First-principles data

At the DFT (PBEsol) level, Hf2Ir2Co2ZnIn (space group P-4m2) shows a cell volume per atom of 15 Å³/atom. At the WC level, Hf3NiO (space group Cmcm) (remark: doubtful: it includes the strain energy of another functional's geometry) shows a formation energy of -1.4 eV/atom. According to DFT (PBEsol), Ga2InPAs2 (space group P3m1, #156) (+1.5% biaxial strain in the (0001) plane) has a strain energy Es of 4.514 meV/atom and a mean in-plane stress (negative in compression) of 2.075 GPa. At the Stillinger-Weber (force field) level, Cd3ZnSTe3 (space group R3m, #160) shows a C44 of 20.60 GPa, an isotropic Poisson ratio (VRH) of 0.296, a longitudinal sound velocity vl (polycrystalline) of 3.752 km s⁻¹, a transverse wave speed cT in a polycrystalline solid of 2.019 km s⁻¹ and a ΘD (elastic) of 215.8 K. According to SevenNet-l3i5 (machine-learned potential), Re2IrNi3Ga2 (space group P-4m2, #115) (remark: doubtful: it relaxed to a cell whose proportions differ from the given one's by over 8%) has a C44 of 63.97 GPa and an isotropic Poisson ratio (VRH) of 0.415. At the vdW-DF2 level, Mg2AgBr5 (space group Cmcm) shows an electron effective mass of 0.30 mₑ. At the DFT (PBEsol) level, Be3Pb4S3Se4 (space group R3m, #160) shows a volumetric mass density of 6.002 g/cm³, a ⟨dNN⟩ of 2.470 Å, an a-axis lattice constant of 3.666 Å, a unit-cell edge length c of 90.44 Å and a ⟨d⟩ from the Be site to its 6 NNs of 2.878 Å. According to DFT-LDA, C16H6S6 (space group C2/c, #15) (at 1.5 GPa) has an electron effective mass of 2.33 mₑ.